Computed values

We ran r2SCAN+rVV10 on the rock-salt NiO (100)/cubic InP (100) interface and found that its work of separation is 1.05 J/m^2, its smallest cross-interface atomic separation is 2.21 Å and its interfacial dipole shift is -0.216 eV.
We ran r2SCAN+rVV10 on R-3m RbErO2(0001) on P42/mnm TiO2(100) and found that its work of separation is 0.486 J/m^2, its smallest cross-interface atomic separation is 2.99 Å and its interfacial dipole shift is -3.90 eV.